- wurtzite GaN co-doped with Ca (25% of cation sites) and Nb (12.5% of cation sites), zero external stress, random alloy modelled by one Ga₃₀Ca₁₂Nb₆N₄₈ SQS: r2SCAN+rVV10 (remark: not checked against measurements) static permittivity perpendicular to c (at fixed strain) 12.61, static permittivity along c (at fixed strain) 15.22